Compound & Symmetry & Case & Theory & Volume [Å3/atom] \\
\hline
orthorhombic Ni1 Si2 V2 & Immm & - & HSE06 & 12 \\
tetragonal ordered TlCd0.5Zn0.5F3 & P4/mmm & at 8 GPa & LDA & 14 \\
orthorhombic Cu3 Ge1 La4 & Pmm2 & - & MACE-MPA-0 (machine-learned potential) & 25 \\
orthorhombic Mg1 O4 Sn3 & Amm2 & - & optB88-vdW & 18 \\